Calculated properties

Crystal; Case; Functional; Remark; Result
AlH2Cl* dissociation to AlH2* + Cl* on the (110) face of Al-terminated D0₂₃ (ZrAl3-type) ZrAl3; -; r2SCAN+rVV10//rev-vdW-DF2; this method puts whole depositions too far uphill; reaction energy with each species adsorbed separately 0.21 eV
slab of Si(110) whose top-layer atoms are each capped with one H; etch step (*Si)(*SiH)2SiBr + H2O(g) → (*Si)(*SiH)SiBr(OH) + *SiH2 (H2O breaking the Si-Si chain bond), 1.25 nm² cell; transition-state theory on HSE06-D3(BJ)//r2SCAN+rVV10 with a CCSD(T) cluster correction; r2SCAN+rVV10 missed its lab check on barriers; "log10 reaction rate (s⁻¹ per free site, from gas, 1 Torr, 25 °C) -41.7; log10 reaction rate (s⁻¹ per free site, from gas, 1 Torr, 250 °C) -22.8; log10 reaction rate (s⁻¹ per free site, from gas, 1 Torr, 600 °C) -12.5; log10 of the forward rate constant (s⁻¹) at 25 °C, starting from the adsorbed reactant -35.6"